Calculated properties

Calculations on the (11-20) surface of wurtzite AlAs (P63mc) (4.0 Å film) with GGA-PBEsol yield a mean nearest-neighbour (NN) spacing of 2.405 Å, a vertical distance between the film's topmost and bottommost nuclei of 2.455 Å and a shortest interatomic distance of 2.405 Å. Calculations on the zircon-type BNbO4 (110) surface (6.7 Å thick film) with GGA-PBE yield a mean nearest-neighbour (NN) spacing of 1.581 Å, a vertical distance between the film's topmost and bottommost nuclei of 6.210 Å and a shortest interatomic distance of 1.473 Å. Calculations on the As2 Ga5 P1 Sb2 (11-20) surface (R3m) (6.2 Å thick film) with r²SCAN yield a mean nearest-neighbour (NN) spacing of 2.474 Å, a vertical distance between the film's topmost and bottommost nuclei of 4.959 Å and a shortest interatomic distance of 2.319 Å. With r²SCAN, we obtain for the (001) surface of epsilon-FeSi (P213) (8.8 Å film) a mean nearest-neighbour (NN) spacing of 2.297 Å, a vertical distance between the film's topmost and bottommost nuclei of 7.624 Å and a shortest interatomic distance of 2.261 Å. Calculations on an isolated sheet of Al1 Sb1 (R-3m) (1 monolayer) with r²SCAN+D3(BJ) yield a mean nearest-neighbour (NN) spacing of 2.780 Å, a thickness between the outermost atoms of 5.873 Å and a lattice constant a of 3.444 Å. Calculations on an isolated sheet of S5 Te1 W3 (Cm) (1 monolayer) with PBE+D3(BJ) yield a mean nearest-neighbour (NN) spacing of 2.444 Å, a thickness between the outermost atoms of 3.542 Å and a lattice constant a of 5.548 Å. With GGA-PBEsol, we obtain for the ordered W0.25Mo0.75 (110) surface (P4/mmm) (6.7 Å thick film) a mean nearest-neighbour (NN) spacing of 2.652 Å, a vertical distance between the film's topmost and bottommost nuclei of 4.306 Å and a shortest interatomic distance of 2.636 Å. With GGA-PBEsol, we obtain for the N5 Nb2 Ta2 Ti1 (100) surface (C2/m) (10.4 Å thick film) a mean nearest-neighbour (NN) spacing of 2.084 Å, a vertical distance between the film's topmost and bottommost nuclei of 9.692 Å and a shortest interatomic distance of 2.003 Å. Calculations on the ordered Hf0.5Ti0.5O2 (110) surface (C2/m) (7.2 Å thick film) with GGA-PBEsol yield a mean nearest-neighbour (NN) spacing of 1.883 Å, a vertical distance between the film's topmost and bottommost nuclei of 5.961 Å and a shortest interatomic distance of 1.782 Å. With GGA-PBE, we obtain for the Al1 Hg1 In1 O4 (11-20) surface (R3m) (6.7 Å thick film) a mean nearest-neighbour (NN) spacing of 1.934 Å, a vertical distance between the film's topmost and bottommost nuclei of 6.386 Å and a shortest interatomic distance of 1.770 Å. Calculations on the (11-20) surface of CuSi2P3 (P3m1) (3.7 Å film) with GGA-PBE yield a mean nearest-neighbour (NN) spacing of 2.192 Å, a vertical distance between the film's topmost and bottommost nuclei of 3.030 Å and a shortest interatomic distance of 2.151 Å. Calculations on a sheet of W2SeTe3 (C2/m) (2 layers) with rev-vdW-DF2 yield a mean nearest-neighbour (NN) spacing of 2.641 Å, a thickness between the outermost atoms of 10.82 Å and an average interlayer distance d of 7.062 Å. Calculations on the hexagonal MoP (11-20) surface (14.6 Å thick film) with GGA-PBE yield a mean nearest-neighbour (NN) spacing of 2.437 Å, a vertical distance between the film's topmost and bottommost nuclei of 13.26 Å and a shortest interatomic distance of 2.378 Å. With GGA-PBEsol, we obtain for a (001)-oriented surface of vaesite (NiS2) (8.3 Å thick film) a mean nearest-neighbour (NN) spacing of 2.148 Å, a vertical distance between the film's topmost and bottommost nuclei of 6.836 Å and a shortest interatomic distance of 2.082 Å. With GGA-PBE, we obtain for the 2-MnP4 (001) surface (9.8 Å thick film) (remark: doubtful) a mean nearest-neighbour (NN) spacing of 2.175 Å, a vertical distance between the film's topmost and bottommost nuclei of 9.134 Å and a shortest interatomic distance of 2.094 Å. Calculations on the Na6 Sn2 Zn1 (010) surface (C2/m) (10.9 Å thick film) with GGA-PBEsol yield a mean nearest-neighbour (NN) spacing of 2.916 Å, a vertical distance between the film's topmost and bottommost nuclei of 8.464 Å and a shortest interatomic distance of 2.553 Å. With r²SCAN+D3(BJ), we obtain for a sheet of SnO2 (P63mc) (1 layer) a mean nearest-neighbour (NN) spacing of 2.095 Å, a thickness between the outermost atoms of 1.992 Å and a lattice constant a of 3.192 Å. With r²SCAN, we obtain for the Al2 Ga1 N3 (11-20) surface (P-3m1) (8.7 Å thick film) a mean nearest-neighbour (NN) spacing of 1.947 Å, a vertical distance between the film's topmost and bottommost nuclei of 7.223 Å and a shortest interatomic distance of 1.896 Å. With GGA-PBEsol, we obtain for the Al1 In2 P3 (100) surface (I-4m2) (4.1 Å thick film) a mean nearest-neighbour (NN) spacing of 2.400 Å, a vertical distance between the film's topmost and bottommost nuclei of 2.590 Å and a shortest interatomic distance of 2.296 Å. Calculations on the Cu2 Ni1 (311) surface (Fm-3m) (11.4 Å thick film) with GGA-PBEsol yield a mean nearest-neighbour (NN) spacing of 2.317 Å, a vertical distance between the film's topmost and bottommost nuclei of 10.33 Å and a shortest interatomic distance of 2.268 Å. Calculations on the (11-20) surface of delafossite LaCuO2 (R-3m) (7.7 Å film) with GGA-PBE yield a mean nearest-neighbour (NN) spacing of 1.936 Å, a vertical distance between the film's topmost and bottommost nuclei of 5.488 Å and a shortest interatomic distance of 1.804 Å. With GGA-PBE, we obtain for the ordered Ge0.25Si0.75O2 (100) surface (Cmmm) (9.1 Å thick film) a mean nearest-neighbour (NN) spacing of 1.761 Å, a vertical distance between the film's topmost and bottommost nuclei of 8.467 Å and a shortest interatomic distance of 1.689 Å. With GGA-PBEsol, we obtain for the C1 N1 Ti2 (010) surface (C2/m) (6.0 Å thick film) a mean nearest-neighbour (NN) spacing of 1.999 Å, a vertical distance between the film's topmost and bottommost nuclei of 4.557 Å and a shortest interatomic distance of 1.947 Å. With GGA-PBEsol, we obtain for the (10-10) surface of MgPdO2 (R-3m) (3.5 Å film) a mean nearest-neighbour (NN) spacing of 1.998 Å, a vertical distance between the film's topmost and bottommost nuclei of 2.775 Å and a shortest interatomic distance of 1.966 Å. With GGA-PBE, we obtain for the Al1 Ni1 (10-10) surface (R-3m) (3.9 Å thick film) a mean nearest-neighbour (NN) spacing of 2.400 Å, a vertical distance between the film's topmost and bottommost nuclei of 2.637 Å and a shortest interatomic distance of 2.372 Å. With GGA-PBEsol, we obtain for the Hf1 Ni1 Si2 (100) surface (Pmn21) (7.7 Å thick film) a mean nearest-neighbour (NN) spacing of 2.405 Å, a vertical distance between the film's topmost and bottommost nuclei of 6.034 Å and a shortest interatomic distance of 2.278 Å. Calculations on the Ni1 Si2 (111) surface (Fm-3m) (6.2 Å thick film) with GGA-PBEsol yield a mean nearest-neighbour (NN) spacing of 2.309 Å, a vertical distance between the film's topmost and bottommost nuclei of 4.393 Å and a shortest interatomic distance of 2.306 Å. Calculations on the (010) surface of WRuO4 (Cmmm) (6.8 Å film) with GGA-PBEsol yield a mean nearest-neighbour (NN) spacing of 1.943 Å, a vertical distance between the film's topmost and bottommost nuclei of 6.264 Å and a shortest interatomic distance of 1.936 Å. Calculations on the rutile TiO2 (110) surface (P42/mnm) (16.2 Å thick film) with r²SCAN yield a mean nearest-neighbour (NN) spacing of 1.891 Å, a vertical distance between the film's topmost and bottommost nuclei of 15.55 Å and a shortest interatomic distance of 1.806 Å. Calculations on the C54 TiSi2 (001) surface (6.4 Å thick film) with GGA-PBE yield a mean nearest-neighbour (NN) spacing of 2.546 Å, a vertical distance between the film's topmost and bottommost nuclei of 4.326 Å and a shortest interatomic distance of 2.525 Å. Calculations on the Ga-I (100) surface (9.1 Å thick film) with GGA-PBEsol yield a mean nearest-neighbour (NN) spacing of 2.523 Å, a vertical distance between the film's topmost and bottommost nuclei of 6.809 Å and a shortest interatomic distance of 2.480 Å. Calculations on the Cr1 N2 Ti1 (110) surface (P4/mmm) (8.3 Å thick film) with GGA-PBEsol yield a mean nearest-neighbour (NN) spacing of 2.016 Å, a vertical distance between the film's topmost and bottommost nuclei of 6.319 Å and a shortest interatomic distance of 1.940 Å.